With HSE06 on r2SCAN geometries, we obtain for an O atom (bonded to 1 In and 3 Zn; 3.81 Å from the defect) at an O vacancy (charge +2; the missing O was bonded to 1 In, 1 Ga and 2 Zn; nearest metals Ga at 2.4 Å, In at 2.5 Å, Zn at 2.5 Å, Zn at 2.8 Å and Ga at 3.2 Å) in amorphous InGaZnO4 with a low mass density of 5.53 g cm⁻³ (remark: such values missed their lab check; a learned potential made the glass) a ¹⁷O quadrupole coupling constant (C_Q) of 2.86 MHz.